Computed values

La3Ni2N6 (#139), at 3 GPa
functional: vdW-DF-C09
remark: doubtful: the average over energy may be far from the value at the Fermi level itself, and can even change the other way
electronic density of states near the Fermi level (within about 0.4 eV): 0.667 states/eV per atom

K2BaIrO4 (#119), +2% biaxial strain in the (001) plane
functional: MACE-MPA-0 (machine-learned potential)
volume: 18.7 Å^3/atom

V3Zn2 (#139), +1.5% uniaxial strain along [110]
functional: DFT-r2SCAN
volume: 13.4 Å^3/atom

rhombohedral potassium niobium oxide, -1% biaxial strain in the (10-10) plane
functional: PET-OMat-S (machine-learned potential)
strain-induced change in total energy: 0.466 meV per atom
direction-averaged in-plane stress σip (positive for tension): -0.998 GPa